Computed values

compound & space group & case & experiment & functional & result \\
\hline
γ-Ag3SI & - & nitrogen-on-sulfur substitution (N_S), 1-in-7 replacement & undoped Ag3SI (β, Pm-3m): optical gap 1.11 eV (298 K, annealed, photoacoustic spectroscopy) & TASK & theoretical widest band gap in the vicinity of the Fermi level 1.216 eV; theoretical gap between the highest occupied and lowest unoccupied levels 0.000 eV \\
Na2TiTeO6 & R3 & fluorine-on-oxygen substitution (F_O) (site 2 of 2), 1-in-18 replacement & - & hybrid DFT (HSE06) & theoretical widest band gap in the vicinity of the Fermi level 2.319 eV; theoretical gap between the highest occupied and lowest unoccupied levels 1.218 eV; total spin magnetic moment of the cell 1 Bohr magnetons; largest on-site spin moment 0.172 Bohr magnetons \\
low cristobalite (SiO2) & - & - & SiO2 (quartz, P3121): band gap 9.0 eV (approximate) & LAK & theoretical widest band gap in the vicinity of the Fermi level 6.060 eV; theoretical gap between the highest occupied and lowest unoccupied levels 6.060 eV \\
Ba2CaMoO6 & C2/m & fluorine-on-oxygen substitution (F_O) (4-fold site), 1-in-18 replacement & - & hybrid DFT (HSE06) & theoretical widest band gap in the vicinity of the Fermi level 3.595 eV; theoretical gap between the highest occupied and lowest unoccupied levels 0.000 eV \\
CdZn3Se2Te2 & Amm2 & - & - & hybrid DFT (HSE06) & theoretical widest band gap in the vicinity of the Fermi level 1.528 eV; theoretical gap between the highest occupied and lowest unoccupied levels 1.528 eV \\
Li2TlMnBr6 & P-1 & neutral bromine vacancy (V_Br) (site 3 of 3), supercell size: 30 atoms & - & WC & theoretical widest band gap in the vicinity of the Fermi level 0.809 eV; theoretical gap between the highest occupied and lowest unoccupied levels 0.000 eV \\
Sr2AlGeP & P21/m & - & - & hybrid DFT (HSE06) & theoretical widest band gap in the vicinity of the Fermi level 0.708 eV; theoretical gap between the highest occupied and lowest unoccupied levels 0.708 eV \\
Ga8As5Sb3 & P-4 & Sn substituting for As (site 2 of 4), 1 in 10 & - & hybrid DFT (HSE06) & theoretical widest band gap in the vicinity of the Fermi level 0.767 eV; theoretical gap between the highest occupied and lowest unoccupied levels 0.000 eV \\